Compound; Case; Functional; Transition-state Al–C bond length for the bond being broken [angstrom]; Imaginary frequency of the transition state (magnitude, rigid slab) [1/cm]; Transition-state net Bader charge of the adsorbate [e]; ZPE correction to the forward barrier [eV]
Al(CH3CH(CH2)CH3)(acac)* dissociation into Al(acac)* and CH3CH(CH2)CH3* on Al/Ru-terminated RuAl(110); acac: acetylacetonate; rev-vdW-DF2; 2.46; 105; 0.37; 0.01